Computed values

## beta-Si3N4, Zr incorporated on the Si sublattice (Zr(Si)), electrically neutral
HSE06 results
remark: its small supercell probably lowers the symmetry
Zr–N distance to the 3 nearest N neighbors: 1.99 angstrom
radial force constant kr between Zr and each of its 3 nearest N neighbours: 18.2 eV/Å²
Zr–N distance (4th nearest N atom): 2.01 angstrom
bond-stretching force constant k between Zr and its 4th closest N atom: 16.1 eV/Å²